First-principles data

When InS (Pnnm) is measured, the density is 5.18 g/cm³. Calculations on orthorhombic indium(II) sulfide in #58 with PBE yield a crystallographic density D_x of 4.67 g/cm³ and a cohesive energy of 3.20 eV per atom.
With HSE06 with spin-orbit coupling, we obtain for tetragonal NaMgBi in #129 an E_g,dir − E_g (HSE06+SOC) of 0.00 eV and a decrease in the HSE06 bandgap on including SOC of 0.61 eV.
Calculations on trigonal ScBeSiH in #156 with r²SCAN+rVV10 yield a V/N of 11 Å3/atom.
With r2SCAN, we obtain for hexagonal trilithium phosphide in #194 an enthalpy of formation of -0.8 eV per atom.